Simulation summary

When CuSnCl3 (R3c) is calculated with r2SCAN+rVV10, the volumetric mass density is 3.90 g cm⁻³, the decomposition energy ΔEd (compound minus competing phases) is 64 meV per atom and the atomisation energy per atom is 3.23 eV per atom.